Simulation summary

m-hafnium oxide, Lu<sub>Hf</sub>–Sn<sub>Hf</sub> pair, charge 0, spin 1/2, about C1 symmetry, nucleus: Lu with 7 O at 2.13 to 2.39 Å, part of the defect, 4.5 Å from the atom with the most spin by PBEsol on HSE06 geometries (remark: the isotropic part lacks core polarization) -> isotropic ¹⁷⁵Lu hyperfine coupling a 34.0 MHz, anisotropic ¹⁷⁵Lu hyperfine constant b (A∥ = a + 2b) 16.4 MHz